DFT results

We ran PET-OMat-S (machine-learned potential) on Ga substituting for Mn in La3MnAlS7 in P63 (1 in 4) (remark: not the ground state) and found that its substitution energy is 0.59 eV.

When a carbon-for-nitrogen substitution (next to 4 Sc) in ordered Sc₀.₅Al₀.₅N in R3m, rhombohedral (1 in 16) is calculated with r2SCAN+D3(BJ)-ATM, the substitution energy is 4.97 eV.

When a germanium-for-bismuth substitution in PbBiO₂Cl in P2₁/m, monoclinic (1 in 8) is calculated with PET-OMat-S (machine-learned potential), the substitution energy is 0.68 eV.

When Sn substituting for In in Li2InGaS4 in I-4 (1 in 4) is calculated with PET-OMat-S+D3(BJ) (machine-learned potential), the substitution energy is 0.95 eV.

When an iron-for-tungsten substitution in VWGeSi₃ in Amm2, orthorhombic (1 in 6) is calculated with r2SCAN+rVV10, the substitution energy is 1.05 eV.

When a boron-for-carbon substitution (next to 3 Hf and 3 Ta) in V₂HfTa₂C₅ in R3m, rhombohedral (1 in 20) is calculated with HSE06 (remark: doubtful), the substitution energy is 0.71 eV.

We ran r2SCAN+D3(BJ)-ATM on an arsenic-for-nitrogen substitution in Sc₃GeN₂ in P6₃/mmc, hexagonal (1 in 12) (remark: doubtful: it includes the strain energy of another functional's geometry) and found that its substitution energy is 3.39 eV.

When a carbon-for-germanium substitution (site 1 of 3) in ordered Ge₀.₇₅Si₀.₂₅ in Pmma, orthorhombic (1 in 24) is calculated with r2SCAN, the substitution energy is 2.23 eV.

We ran HSE06 on a fluorine-for-oxygen substitution (site 5 of 8) in ordered HfSn₀.₅Ge₀.₅O₄ in Pm, monoclinic (1 in 16) (remark: doubtful: it includes the strain energy of another functional's geometry) and found that its substitution energy is 0.97 eV.

When Si substituting for Cu in stannite Cu2ZnGeS4 in I-42m (1 in 10) is calculated with r2SCAN, the substitution energy is 3.16 eV.

We ran PET-OMat-S (machine-learned potential) on a potassium-for-barium substitution (8-fold site) in Ba₄IrO₆ in R3̄c, rhombohedral (1 in 16) and found that its substitution energy is 2.29 eV.

When a platinum-for-copper substitution (next to 10 Cu and 2 Ti) in TiCu₈ in I4/mmm, tetragonal (1 in 24) is calculated with PBEsol, the substitution energy is -1.30 eV.

When a tantalum-for-niobium substitution (site 2 of 2) in Ti₅Nb₃CN₇ in Cm, monoclinic (1 in 6) is calculated with PBEsol, the substitution energy is -0.01 eV.

When a gallium-for-aluminum substitution (4-fold site) in CaAgAl₆ in P4/mmm, tetragonal (1 in 24) is calculated with PBEsol, the substitution energy is -0.03 eV.

When a mercury-for-gallium substitution (next to 1 As and 3 P) in Ga₃P₂As in P6₃mc, hexagonal (1 in 24) is calculated with r2SCAN+D3(BJ)-ATM, the substitution energy is 1.99 eV.

We ran r2SCAN on a tin-for-bismuth substitution in anti-ThCr2Si2-type La₂BiO₂ (1 in 5) and found that its substitution energy is 0.78 eV.

When a fluorine-for-oxygen substitution (site 2 of 3) in ordered Hf₀.₂₅Ti₀.₇₅O₂ in Immm, orthorhombic (1 in 32) is calculated with optB88-vdW (remark: doubtful: it includes the strain energy of another functional's geometry), the substitution energy is -0.39 eV.

When a mercury-for-indium substitution in LaNi₂In in Pmma, orthorhombic (1 in 8) is calculated with AM05 (remark: doubtful: it includes the strain energy of another functional's geometry), the substitution energy is 0.10 eV.

We ran PET-OMat-S (machine-learned potential) on a gallium-for-aluminum substitution (10-fold site) in LaAl in Cmcm, orthorhombic (1 in 16) and found that its substitution energy is -0.38 eV.

We ran WC on Bi substituting for Mo in HfMoO4 in I41/amd (1 in 4) (remark: doubtful: it includes the strain energy of another functional's geometry) and found that its substitution energy is 2.10 eV.

We ran SevenNet-l3i5 (machine-learned potential) on a tin-for-hafnium substitution (10-fold site) in Hf₃Te₂ in I4/mmm, tetragonal (1 in 15) (remark: doubtful: it includes the strain energy of another functional's geometry) and found that its substitution energy is 0.52 eV.

We ran r2SCAN on a rhenium-for-indium substitution in corundum-type indium oxide in R3̄c, rhombohedral (1 in 16) (remark: doubtful) and found that its substitution energy is 2.46 eV.

When a zirconium-for-niobium substitution in beta-diniobium carbide in P3̄1m, trigonal (1 in 18) is calculated with PET-OMat-S (machine-learned potential), the substitution energy is -0.23 eV.

When a gold-for-nickel substitution in CoNi₂Al₄ in R3̄m, rhombohedral (1 in 8) is calculated with HSE06, the substitution energy is 0.97 eV.

When a nickel-for-palladium substitution in L12 Pd₃Sn (1 in 24) is calculated with SevenNet-l3i5 (machine-learned potential), the substitution energy is 0.48 eV.

When a selenium-for-tellurium substitution (next to 3 Ca and 3 Sr) in SrCa₂Te₃ in P3̄m1, trigonal (1 in 12) is calculated with r2SCAN+D3(BJ) (remark: doubtful: it includes the strain energy of another functional's geometry), the substitution energy is -0.61 eV.

We ran LDA on Cd substituting for Pd (11-fold site) in Pd2Si in P31m (1 in 18) (remark: doubtful: it includes the strain energy of another functional's geometry) and found that its substitution energy is 1.18 eV.

When a gallium-for-aluminum substitution in hexagonal cesium tetrafluoroaluminate (1 in 6) is calculated with r2SCAN, the substitution energy is 3.82 eV.

When an yttrium-for-gold substitution in delta-AuSn in P6₃/mmc, hexagonal (1 in 16) is calculated with PBEsol (remark: doubtful), the substitution energy is -0.04 eV.

When Ba substituting for Nb in AlB2-type NbB2 in P6/mmm (1 in 8) is calculated with r2SCAN+SOC, the substitution energy is 7.57 eV.

When a lutetium-for-yttrium substitution in YFeC in P4₂/mmc, tetragonal (1 in 8) is calculated with r2SCAN+rVV10, the substitution energy is -0.03 eV.

We ran MACE-MPA-0+D3(BJ) (machine-learned potential) on a tin-for-gallium substitution (site 1 of 3) in InGa₅P₄As₂ in C222, orthorhombic (1 in 10) and found that its substitution energy is 0.83 eV.